Within PBE+D3(BJ), BiTeCl [P63mc] (+2% biaxial strain in the (0001) plane) is found to have an average volume per atom of 32.9 A^3/atom.
Within r2SCAN+rVV10, ScGeSbTe4 [R3m] (biaxial ε∥ = -1%, (0001) plane) is found to have an average volume per atom of 29.8 A^3/atom.